{"compound": "Sn₃Pd₂Ni₂", "space_group": "Amm2", "system": "at the lattice parameters of Ni₂Cu₂Sn₃", "method": "PET-OMat-S (machine-learned potential)", "compression modulus [GPa]": 131}